DFT results

1. ZrHf$_3$Lu$_2$C$_3$N$_3$ [Pmma]: r²SCAN volume per atom 12.7 Å3/atom
2. BaPtSb [I41md], (110) surface: r²SCAN work function φ 3.43 eV
3. TiGe [P213]: r²SCAN crystal density 6.14 g cm⁻³, energy relative to competing phases 200 meV per atom, E$_{coh}$ 4.74 eV per atom, electronic DOS g(E$_F$) 0.91 per eV per atom; vs expt.: TiGe (orthorhombic, Pmm2): density = 5.86 g/cm³
4. W$_2$ScCuO$_8$ [C2/c]: r²SCAN crystal density 7.35 g cm⁻³, energy relative to competing phases 1 meV per atom, E$_{coh}$ 6.31 eV per atom
5. CdK$_2$GeSe$_4$ [I-42m]: r²SCAN+rVV10 bulk modulus B$_0$ 27 GPa
6. Bi$_2$P$_3$N$_7$ [P-42$_1$m]: r²SCAN ΔH$_f$ -0.23 eV per atom
7. niobium(IV) oxide [P2$_1$/c]: r²SCAN crystal density 6.37 g cm⁻³, E$_{coh}$ 6.78 eV per atom, electronic DOS g(E$_F$) 0.073 per eV per atom; vs expt.: NbO2 (I41/a): density = 5.9 g/cm³ (X-ray); NbO2 (tetragonal, I41/a): cohesive energy = 6.9272 eV per atom (0 K)
8. WBa$_2$O$_2$N$_2$ [P2$_1$/c]: r²SCAN crystal density 6.48 g cm⁻³, energy relative to competing phases -39 meV per atom, E$_{coh}$ 5.88 eV per atom
9. Th$_2$LuGeSi$_4$ [Amm2]: HSE06 computed electronic band gap 0.00 eV
10. SnNi$_2$Br$_6$ [P-31c]: r²SCAN+rVV10 ΔH$_f$ -0.66 eV per atom
11. CdZr$_3$B$_4$ [P-6m2]: r²SCAN crystal density 6.67 g cm⁻³, energy relative to competing phases 26 meV per atom, E$_{coh}$ 6.17 eV per atom, electronic DOS g(E$_F$) 0.37 per eV per atom
12. Ga2SbAs [I-42d]: r²SCAN+rVV10 ΔH$_f$ -0.31 eV per atom
13. CoPt2Cu [P4/mmm]: r²SCAN crystal density 15.89 g cm⁻³, energy relative to competing phases -8 meV per atom, E$_{coh}$ 5.17 eV per atom, electronic DOS g(E$_F$) 0.64 per eV per atom
14. ordered ZnIn$_{0.5}$Al$_{1.5}$Se$_4$ [C2]: derived from HSE06, and from the study of doping limits (r²SCAN+rVV10, against HSE06's band edges) energy difference between the n-type and p-type doping limits 0.84 eV
15. (13-1) CO$_2$Te$_2$F$_{12}$ surface [C2/m]: r²SCAN+rVV10 specific surface energy 0.12 J m⁻²
16. Y5MnSi3 [Pbcm]: r²SCAN volume per atom 23.2 Å3/atom
17. GdBi11Ge12Te36 [C2]: r²SCAN+rVV10 bulk modulus B$_0$ 23 GPa
18. PON [I212121]: r²SCAN computed electronic band gap 5.79 eV
19. MgGa2S4 [R-3m]: HSE06+D3 magnetic moment 0.00 μ_B/atom
20. ZrBiTe$_2$ [P2$_1$/m]: a learned potential, on slabs that it relaxed and DFT didn't ⟨γ⟩_Wulff (MLIP-relaxed slabs, not DFT-relaxed) 0.34 J m⁻², relative area of the predominant {hkl} family on the equilibrium crystal shape (ECS), from MLIP-optimized slabs without DFT reoptimization 43 %, equilibrium morphology flatness from MLFF-optimised slabs without DFT re-optimisation 1.76, equilibrium morphology elongation (slabs optimised with an ML potential, not with DFT) 1.28, Wulff shape sphericity (MLIP-relaxed slabs, no DFT relaxation) 0.83
21. Ag5BiF8 [I-4m2]: r²SCAN ΔH$_f$ -1.57 eV per atom
22. CdPbTeO$_6$ [P321]: r²SCAN bulk modulus B$_0$ 139 GPa
23. Ir$_8$Pb$_3$Sr$_9$O$_{36}$ [R3]: r²SCAN shear modulus G 18 GPa, modulus of elasticity in tension 46 GPa
24. ditungsten pentoxide [C2/c]: r²SCAN+U ΔH$_f$ -2.07 eV per atom; vs expt.: W2O5 (phase not stated): formation enthalpy = -1402.6 kJ/mol (298 K)